Simulation summary

LaAl<sub>7</sub> [Fm-3m, No. 225] by r2SCAN => bare intraband plasma frequency ħω_p 6.68 eV, lowest plasmon energy ħω_pl 14.56 eV, quasi-static Q<sub>LSPR</sub> (−ε<sub>1</sub>/ε<sub>2</sub>) at 633 nm 0.43, percentage of solar radiation absorbed by an opaque slab 21 %, VLT (10 nm film) 10 %, mean ε2 over 800–2500 nm (interband only, no Drude term) 67
Ba2Pd5Ge4 [Cmce] by r2SCAN => bare intraband plasma frequency ħω_p 2.69 eV, lowest bare plasma energy over all polarisations 2.10 eV, lowest plasmon energy ħω_pl 12.27 eV, quasi-static Q<sub>LSPR</sub> (−ε<sub>1</sub>/ε<sub>2</sub>) at 633 nm 0.06, percentage of solar radiation absorbed by an opaque slab 49 %, VLT (10 nm film) 37 %
La<sub>2</sub>ScAu<sub>3</sub>Ge<sub>4</sub> [P-4m2, No. 115] by r2SCAN => bare intraband plasma frequency ħω_p 2.58 eV, lowest bare plasma energy over all polarisations 1.06 eV, lowest plasmon energy ħω_pl 13.22 eV, percentage of solar radiation absorbed by an opaque slab 46 %, VLT (10 nm film) 21 %, spectral width of the hyperbolic regime 0.00 eV
Mg<sub>4</sub>RhPtGe<sub>2</sub> [P-6m2, No. 187] by r2SCAN => bare intraband plasma frequency ħω_p 4.57 eV, lowest bare plasma energy over all polarisations 0.90 eV, lowest plasmon energy ħω_pl 15.31 eV, percentage of solar radiation absorbed by an opaque slab 47 %, VLT (10 nm film) 30 %, spectral width of the hyperbolic regime 0.37 eV
MgZn2Ga2 [I4/mmm] by r2SCAN => bare intraband plasma frequency ħω_p 7.42 eV, lowest bare plasma energy over all polarisations 4.30 eV, lowest plasmon energy ħω_pl 13.13 eV, quasi-static Q<sub>LSPR</sub> (−ε<sub>1</sub>/ε<sub>2</sub>) at 633 nm 0.22, percentage of solar radiation absorbed by an opaque slab 27 %, VLT (10 nm film) 7 %
Sc<sub>6</sub>Zn<sub>5</sub>In [Immm, No. 71] by r2SCAN => bare intraband plasma frequency ħω_p 3.39 eV, lowest bare plasma energy over all polarisations 3.17 eV, lowest plasmon energy ħω_pl 13.60 eV, percentage of solar radiation absorbed by an opaque slab 48 %, VLT (10 nm film) 28 %, spectral width of the hyperbolic regime 0.00 eV
Y4PTe2Se [P2/m] by r2SCAN+rVV10 => bare intraband plasma frequency ħω_p 3.29 eV, lowest bare plasma energy over all polarisations 2.41 eV, lowest plasmon energy ħω_pl 16.41 eV, percentage of solar radiation absorbed by an opaque slab 56 %, VLT (10 nm film) 57 %, spectral width of the hyperbolic regime 0.67 eV
Sc<sub>4</sub>MgRhCu<sub>2</sub> [R-3m, No. 166] by r2SCAN => bare intraband plasma frequency ħω_p 4.08 eV, lowest bare plasma energy over all polarisations 3.64 eV, lowest plasmon energy ħω_pl 12.77 eV, quasi-static Q<sub>LSPR</sub> (−ε<sub>1</sub>/ε<sub>2</sub>) at 633 nm 0.15, percentage of solar radiation absorbed by an opaque slab 42 %, VLT (10 nm film) 35 %
PrRu4Sb12 [Im-3] by r2SCAN => bare intraband plasma frequency ħω_p 1.76 eV, lowest plasmon energy ħω_pl 16.22 eV, percentage of solar radiation absorbed by an opaque slab 50 %, VLT (10 nm film) 19 %, mean ε2 over 800–2500 nm (interband only, no Drude term) 12
Y3Mg2Ru [Cmmm] by r2SCAN => bare intraband plasma frequency ħω_p 2.64 eV, lowest bare plasma energy over all polarisations 2.40 eV, lowest plasmon energy ħω_pl 11.49 eV, percentage of solar radiation absorbed by an opaque slab 44 %, VLT (10 nm film) 25 %, spectral width of the hyperbolic regime 0.00 eV
CaRh<sub>2</sub>Zn<sub>2</sub>B [P4/mmm, No. 123] by r2SCAN => bare intraband plasma frequency ħω_p 4.12 eV, lowest bare plasma energy over all polarisations 4.03 eV, lowest plasmon energy ħω_pl 14.17 eV, quasi-static Q<sub>LSPR</sub> (−ε<sub>1</sub>/ε<sub>2</sub>) at 633 nm 0.02, percentage of solar radiation absorbed by an opaque slab 49 %, VLT (10 nm film) 36 %
IrSn<sub>2</sub> [Fm-3m, No. 225] by r2SCAN => bare intraband plasma frequency ħω_p 6.00 eV, lowest plasmon energy ħω_pl 16.45 eV, quasi-static Q<sub>LSPR</sub> (−ε<sub>1</sub>/ε<sub>2</sub>) at 633 nm 0.22, percentage of solar radiation absorbed by an opaque slab 41 %, VLT (10 nm film) 37 %, mean ε2 over 800–2500 nm (interband only, no Drude term) 22
LaCo<sub>3</sub>Zn<sub>2</sub> [P6/mmm, No. 191] by r2SCAN => bare intraband plasma frequency ħω_p 4.44 eV, lowest bare plasma energy over all polarisations 3.58 eV, lowest plasmon energy ħω_pl 13.38 eV, quasi-static Q<sub>LSPR</sub> (−ε<sub>1</sub>/ε<sub>2</sub>) at 633 nm 0.01, percentage of solar radiation absorbed by an opaque slab 41 %, VLT (10 nm film) 26 %
ScZr<sub>3</sub>Rh<sub>12</sub> [P4/mmm, No. 123] by r2SCAN => bare intraband plasma frequency ħω_p 5.59 eV, lowest bare plasma energy over all polarisations 5.34 eV, lowest plasmon energy ħω_pl 9.95 eV, quasi-static Q<sub>LSPR</sub> (−ε<sub>1</sub>/ε<sub>2</sub>) at 633 nm 0.59, percentage of solar radiation absorbed by an opaque slab 35 %, VLT (10 nm film) 25 %
Mg<sub>3</sub>RhGa<sub>2</sub> [Immm, No. 71] by r2SCAN => bare intraband plasma frequency ħω_p 5.76 eV, lowest bare plasma energy over all polarisations 5.13 eV, lowest plasmon energy ħω_pl 13.42 eV, quasi-static Q<sub>LSPR</sub> (−ε<sub>1</sub>/ε<sub>2</sub>) at 633 nm 0.64, percentage of solar radiation absorbed by an opaque slab 35 %, VLT (10 nm film) 36 %
IrBi4 [I4_1/a] by r2SCAN+rVV10 => bare intraband plasma frequency ħω_p 3.91 eV, lowest bare plasma energy over all polarisations 3.71 eV, lowest plasmon energy ħω_pl 15.55 eV, quasi-static Q<sub>LSPR</sub> (−ε<sub>1</sub>/ε<sub>2</sub>) at 633 nm 0.08, percentage of solar radiation absorbed by an opaque slab 38 %, VLT (10 nm film) 22 %
Zr2Ni9Al [P4/mmm] by r2SCAN => bare intraband plasma frequency ħω_p 2.40 eV, lowest bare plasma energy over all polarisations 2.17 eV, lowest plasmon energy ħω_pl 15.50 eV, quasi-static Q<sub>LSPR</sub> (−ε<sub>1</sub>/ε<sub>2</sub>) at 633 nm 0.15, percentage of solar radiation absorbed by an opaque slab 39 %, VLT (10 nm film) 15 %
SrLaMg10 [Pmmm] by r2SCAN => bare intraband plasma frequency ħω_p 3.64 eV, lowest bare plasma energy over all polarisations 3.07 eV, lowest plasmon energy ħω_pl 10.09 eV, quasi-static Q<sub>LSPR</sub> (−ε<sub>1</sub>/ε<sub>2</sub>) at 633 nm 0.75, percentage of solar radiation absorbed by an opaque slab 30 %, VLT (10 nm film) 24 %
MgAu<sub>5</sub>Ge [P4/mmm, No. 123] by r2SCAN => bare intraband plasma frequency ħω_p 7.69 eV, lowest bare plasma energy over all polarisations 7.36 eV, quasi-static Q<sub>LSPR</sub> (−ε<sub>1</sub>/ε<sub>2</sub>) at 633 nm 1.6, percentage of solar radiation absorbed by an opaque slab 21 %, VLT (10 nm film) 31 %, spectral width of the hyperbolic regime 0.00 eV
Fe2CoGa [F-43m] by r2SCAN => bare intraband plasma frequency ħω_p 6.45 eV, lowest plasmon energy ħω_pl 16.11 eV, quasi-static Q<sub>LSPR</sub> (−ε<sub>1</sub>/ε<sub>2</sub>) at 633 nm 0.13, percentage of solar radiation absorbed by an opaque slab 37 %, VLT (10 nm film) 21 %, mean ε2 over 800–2500 nm (interband only, no Drude term) 12
Ca2In5Sn [Pbam] by r2SCAN => bare intraband plasma frequency ħω_p 6.52 eV, lowest bare plasma energy over all polarisations 6.41 eV, lowest plasmon energy ħω_pl 11.74 eV, quasi-static Q<sub>LSPR</sub> (−ε<sub>1</sub>/ε<sub>2</sub>) at 633 nm 1.6, percentage of solar radiation absorbed by an opaque slab 17 %, VLT (10 nm film) 22 %
ZrCuSn2 [P4/nmm] by r2SCAN => bare intraband plasma frequency ħω_p 4.41 eV, lowest bare plasma energy over all polarisations 3.58 eV, lowest plasmon energy ħω_pl 15.31 eV, percentage of solar radiation absorbed by an opaque slab 44 %, VLT (10 nm film) 19 %, spectral width of the hyperbolic regime 0.00 eV
La<sub>3</sub>Pd<sub>2</sub>Zn<sub>9</sub> [Immm, No. 71] by r2SCAN => bare intraband plasma frequency ħω_p 3.51 eV, lowest bare plasma energy over all polarisations 2.73 eV, lowest plasmon energy ħω_pl 12.50 eV, quasi-static Q<sub>LSPR</sub> (−ε<sub>1</sub>/ε<sub>2</sub>) at 633 nm 0.50, percentage of solar radiation absorbed by an opaque slab 34 %, VLT (10 nm film) 26 %
Sr<sub>12</sub>Cu<sub>6</sub>In [Im-3, No. 204] by r2SCAN => bare intraband plasma frequency ħω_p 1.82 eV, lowest plasmon energy ħω_pl 6.99 eV, quasi-static Q<sub>LSPR</sub> (−ε<sub>1</sub>/ε<sub>2</sub>) at 633 nm 0.41, percentage of solar radiation absorbed by an opaque slab 41 %, VLT (10 nm film) 43 %, mean ε2 over 800–2500 nm (interband only, no Drude term) 32
In<sub>5</sub>Ga<sub>2</sub>Sn [P-1, No. 2] by r2SCAN => bare intraband plasma frequency ħω_p 7.80 eV, lowest bare plasma energy over all polarisations 7.22 eV, lowest plasmon energy ħω_pl 11.92 eV, quasi-static Q<sub>LSPR</sub> (−ε<sub>1</sub>/ε<sub>2</sub>) at 633 nm 1.4, percentage of solar radiation absorbed by an opaque slab 14 %, VLT (10 nm film) 12 %
La<sub>2</sub>Pt<sub>3</sub>ZnP<sub>4</sub> [P-4m2, No. 115] by r2SCAN => bare intraband plasma frequency ħω_p 2.63 eV, lowest bare plasma energy over all polarisations 1.93 eV, lowest plasmon energy ħω_pl 16.22 eV, percentage of solar radiation absorbed by an opaque slab 48 %, VLT (10 nm film) 31 %, spectral width of the hyperbolic regime 0.00 eV
Hf3Ru [Immm] by r2SCAN => bare intraband plasma frequency ħω_p 4.04 eV, lowest bare plasma energy over all polarisations 3.74 eV, lowest plasmon energy ħω_pl 19.38 eV, percentage of solar radiation absorbed by an opaque slab 43 %, VLT (10 nm film) 20 %, spectral width of the hyperbolic regime 0.00 eV
Zr<sub>3</sub>Pt<sub>3</sub>ZnIn<sub>2</sub> [Amm2, No. 38] by r2SCAN => bare intraband plasma frequency ħω_p 3.08 eV, lowest bare plasma energy over all polarisations 1.06 eV, lowest plasmon energy ħω_pl 13.14 eV, percentage of solar radiation absorbed by an opaque slab 46 %, VLT (10 nm film) 17 %, spectral width of the hyperbolic regime 0.45 eV
La<sub>6</sub>Ru<sub>2</sub>Zn [C2/m, No. 12] by r2SCAN => bare intraband plasma frequency ħω_p 2.92 eV, lowest bare plasma energy over all polarisations 2.79 eV, lowest plasmon energy ħω_pl 11.21 eV, quasi-static Q<sub>LSPR</sub> (−ε<sub>1</sub>/ε<sub>2</sub>) at 633 nm 0.07, percentage of solar radiation absorbed by an opaque slab 38 %, VLT (10 nm film) 20 %
MgPtZn<sub>2</sub> [Pmmn, No. 59] by r2SCAN => bare intraband plasma frequency ħω_p 6.73 eV, lowest bare plasma energy over all polarisations 5.86 eV, lowest plasmon energy ħω_pl 13.44 eV, quasi-static Q<sub>LSPR</sub> (−ε<sub>1</sub>/ε<sub>2</sub>) at 633 nm 1.1, percentage of solar radiation absorbed by an opaque slab 29 %, VLT (10 nm film) 39 %
Ba<sub>2</sub>Ag<sub>3</sub>InAl<sub>4</sub> [P-4m2, No. 115] by r2SCAN => bare intraband plasma frequency ħω_p 4.15 eV, lowest bare plasma energy over all polarisations 2.90 eV, lowest plasmon energy ħω_pl 10.90 eV, quasi-static Q<sub>LSPR</sub> (−ε<sub>1</sub>/ε<sub>2</sub>) at 633 nm 0.45, percentage of solar radiation absorbed by an opaque slab 37 %, VLT (10 nm film) 33 %
Fe2NiPt [Pmmm] by r2SCAN => bare intraband plasma frequency ħω_p 6.38 eV, lowest bare plasma energy over all polarisations 6.31 eV, quasi-static Q<sub>LSPR</sub> (−ε<sub>1</sub>/ε<sub>2</sub>) at 633 nm 0.03, percentage of solar radiation absorbed by an opaque slab 36 %, VLT (10 nm film) 15 %, spectral width of the hyperbolic regime 0.00 eV